First-principles data

## amorphous Al2O3-B2O3 (49 mol% B2O3, balance Al2O3)
r2SCAN+rVV10 results
remark: a learned potential made the glass
Cahill-Pohl minimum thermal conductivity at 300 K: 1.2 W/m·K
Cahill-Pohl lower limit to the thermal conductivity at high T: 1.5 W/m·K
compressional wave velocity: 6.26 km s⁻¹
transverse speed of sound: 3.51 km s⁻¹

## amorphous Al2O3-SiO2-MgO (molar ratio 47.1:42.6:10.3)
r2SCAN+rVV10 results
remark: a learned potential made the glass
Cahill-Pohl minimum thermal conductivity at 300 K: 1.3 W/m·K
Cahill-Pohl lower limit to the thermal conductivity at high T: 1.6 W/m·K
compressional wave velocity: 7.09 km s⁻¹
transverse speed of sound: 3.95 km s⁻¹

## amorphous Si76Al24 oxide
r2SCAN+rVV10 results
remark: a learned potential made the glass; the cells have voids
Cahill-Pohl minimum thermal conductivity at 300 K: 1.0 W/m·K
Cahill-Pohl lower limit to the thermal conductivity at high T: 1.2 W/m·K
compressional wave velocity: 5.96 km s⁻¹
transverse speed of sound: 3.51 km s⁻¹

## amorphous Hf0.6Al0.4O0.72N0.72
r2SCAN+rVV10 results
remark: a learned potential made the glass
Cahill-Pohl minimum thermal conductivity at 300 K: 1.0 W/m·K
Cahill-Pohl lower limit to the thermal conductivity at high T: 1.2 W/m·K
compressional wave velocity: 5.45 km s⁻¹
transverse speed of sound: 2.92 km s⁻¹